| crystal | symmetry | system | method | remark | 50% accumulation frequency of the lattice thermal conductivity [THz] | Λph at 50% cumulative κph [nm] |
|---|---|---|---|---|---|---|
| ZB gallium(III) arsenide | - | K_Ga, defect charge -2, K in a relaxed off-site position, scattering by free carriers excluded, 1e20 defects per cm³, at 300 K within the RTA | HSE06 (partly with r2SCAN force constants) + T-matrix and Boltzmann transport | the same calculation in r2SCAN missed its lab check on dopants that give free carriers; the defect's scattering is probably a little low; from a small supercell, whose images affect the defect strongly; rough, as an atom is too loosely held to be harmonic | 1.8 | 67 |
| β-Ga2O3 | C2/m | Ni on Ga's site, octahedral Ga site, charge -1, 2 unpaired electrons, no free-carrier scattering, 1e20 defects/cm³, 300 K, relaxation-time approximation | r2SCAN + T-matrix and Boltzmann transport | this method missed its lab check on dopants that give free carriers; the defect's scattering is probably a little low; leaves out scattering by the defect's spin or reorientation | 2.3 | 83 |
| 3C-silicon carbide | - | Fe_C, relaxation time approximation at 300 K, 1 × 10²⁰ defects per cm³ in the +2 charge state, 2 unpaired spins each, iron displaced to an interstitial-like position next to its vacated site, excluding scattering by free carriers | PBEsol (partly with r2SCAN force constants) + T-matrix and Boltzmann transport | the same calculation in r2SCAN missed its lab check on dopants that give free carriers; the defect's scattering is probably a little low; leaves out scattering by the defect's spin or reorientation; may not be converged in the phonon mesh; from a small supercell, whose images affect the defect strongly; rough, as it relaxed to another structure than r2SCAN's; that move may be an artifact of one k-point; rough, as its distortion may be an artifact of one k-point; sensitive to a small gap between the defect's levels | 1.8 | 2900 |
| cubic boron arsenide | F-43m | Mg_i, charge state +2, free-carrier scattering neglected, defect concentration 1 × 10²⁰ cm⁻³, T = 300 K, RTA | HSE06 (partly with r2SCAN force constants) + T-matrix and Boltzmann transport | the same calculation in r2SCAN missed its lab check on dopants that give free carriers; from a small supercell, whose images affect the defect strongly | 3.0 | 570 |
| zinc-blende aluminum antimonide | - | Ga_Al, neutral defects, 1 × 10²⁰ cm⁻³, 300 K, RTA | r2SCAN + T-matrix and Boltzmann transport | this method missed its lab check | 1.7 | 250 |
| zinc-blende indium(III) phosphide | - | Bi_P, neutral defects, 1 × 10²⁰ cm⁻³, 300 K, RTA | r2SCAN + T-matrix and Boltzmann transport | this method missed its lab check | 1.6 | 210 |
| C | Fd-3m | Ga on C's site, charge -1, no free-carrier scattering, 1e20 defects/cm³, 300 K, relaxation-time approximation | HSE06 (partly with r2SCAN force constants) + T-matrix and Boltzmann transport | the same calculation in r2SCAN missed its lab check on dopants that give free carriers | 5.5 | 730 |
| wurtzite AlN | P63mc | interstitial H, charge +1, no free-carrier scattering, 1e20 defects/cm³, 300 K, relaxation-time approximation | HSE06 (partly with r2SCAN force constants) + T-matrix and Boltzmann transport | the same calculation in r2SCAN missed its lab check on dopants that give free carriers; the defect's scattering is probably a little low; rough, as an atom is too loosely held to be harmonic | 5.7 | 110 |
| bixbyite indium(III) oxide | - | Mg_In, indium site of C2 point symmetry, charge q = -1, scattering from mobile carriers omitted, [defect] = 1 × 10²⁶ m⁻³, temperature 300 K, relaxation-time approx. | HSE06 (partly with r2SCAN force constants) + T-matrix and Boltzmann transport | the same calculation in r2SCAN missed its lab check on dopants that give free carriers; the defect's scattering is probably a little low | 1.5 | 120 |
| rhombohedral indium gallium zinc oxide (ZnInGaO4) | R3m | Se_O, ordered structure, O site coordinated by 1 Ga and 3 Zn, neutral charge state, defect concentration 1×10²⁰ cm⁻³, 300 K, RTA | HSE06 (partly with r2SCAN force constants) + T-matrix and Boltzmann transport | the same calculation in r2SCAN missed its lab check; the real, disordered material conducts heat much less well | 1.4 | 230 |
| B1 magnesia | - | Mn_Mg, neutral charge state, spin moment 5 μB, defect density 1×10²⁰ cm⁻³, within the RTA at 300 K | PBEsol (partly with r2SCAN force constants) + T-matrix and Boltzmann transport | the same calculation in r2SCAN missed its lab check; leaves out scattering by the defect's spin or reorientation | 6.6 | 28 |
| zinc-blende InAs | F-43m | vacancy on As's site, charge +3, no free-carrier scattering, 1e20 defects/cm³, 300 K, relaxation-time approximation | r2SCAN + T-matrix and Boltzmann transport | this method missed its lab check on dopants that give free carriers; the defect's scattering is probably a little low; the host's gap nearly or wholly closes in this functional; a lower structure may have been missed; this charge state may not be the stable one | 0.73 | 250 |
| zinc-blende boron phosphide | F-43m | Mg_B, charge state -1, free-carrier scattering neglected, defect concentration 1 × 10²⁰ cm⁻³, T = 300 K, RTA | HSE06 (partly with r2SCAN force constants) + T-matrix and Boltzmann transport | the same calculation in r2SCAN missed its lab check on dopants that give free carriers | 2.9 | 850 |
| wurtzite gallium(III) nitride | - | Ta_Ga, charge state +2, free-carrier scattering neglected, defect concentration 1 × 10²⁰ cm⁻³, T = 300 K, RTA | HSE06 (partly with r2SCAN force constants) + T-matrix and Boltzmann transport | the same calculation in r2SCAN missed its lab check on dopants that give free carriers; the defect's scattering is probably a little low; from a small supercell, whose images affect the defect strongly | 1.9 | 810 |
| c-silicon | - | Pb_Si, neutral defects, 1 × 10²⁰ cm⁻³, 300 K, RTA | HSE06 (partly with r2SCAN force constants) + T-matrix and Boltzmann transport | the same calculation in r2SCAN missed its lab check | 3.8 | 84 |
| B3 aluminum arsenide | - | Mg_i, charge state +2, free-carrier scattering neglected, defect concentration 1 × 10²⁰ cm⁻³, T = 300 K, RTA | HSE06 (partly with r2SCAN force constants) + T-matrix and Boltzmann transport | the same calculation in r2SCAN missed its lab check on dopants that give free carriers; the defect's scattering is probably a little low | 1.8 | 500 |
| cubic boron nitride | - | Cl_N, q = +1, 1 unpaired spin, defect density 1e20 cm⁻³, RTA at 300 K without phonon-carrier scattering | r2SCAN + T-matrix and Boltzmann transport | this method missed its lab check on dopants that give free carriers; the defect's scattering is probably a little low; leaves out scattering by the defect's spin or reorientation | 6.3 | 510 |
| zinc-blende GeSi | - | Bi_Si, ordered model, q = +1, n_def = 1×10²⁰ cm⁻³, T = 300 K, BTE-RTA without phonon-carrier scattering | r2SCAN + T-matrix and Boltzmann transport | this method missed its lab check on dopants that give free carriers; the real, disordered material conducts heat much less well | 2.6 | 100 |
| alpha-aluminum oxide | - | Co_Al, 300 K, defect conc. 1E20/cm3, q = -1, 3 unpaired e⁻, relaxation-time approx., excl. free-carrier scattering | r2SCAN + T-matrix and Boltzmann transport | this method missed its lab check on dopants that give free carriers; the defect's scattering is probably a little low; leaves out scattering by the defect's spin or reorientation | 4.2 | 53 |
| wurtzite zinc(II) oxide | - | Er_Zn, charge state +1, free-carrier scattering neglected, defect concentration 1 × 10²⁰ cm⁻³, T = 300 K, RTA | r2SCAN + T-matrix and Boltzmann transport | this method missed its lab check on dopants that give free carriers; the defect's scattering is probably a little low | 2.9 | 34 |